DFT results

HSE06 gives substitutional Sn at the Si site near the interface between SiO2 and the polar faces of 4H-SiC (1.2 Å into the amorphous SiO2 from interface 2, the C face, (000-1), of 4H-SiC against SiO2, at a site bonded to 1 C + 3 O) (remark: one site in one model; includes a wider rearrangement of the stack; its depth differs with its charge; this method missed its lab check; includes rebonding) a vertical -1-to-0 level measured from the valence band maximum of 4H-SiC of 0.68 eV, a reorganization energy in the final charge state, q = -1 → 0 of 1.81 eV and a ΔQ (0/-1) of 18.1 amu^½ Å.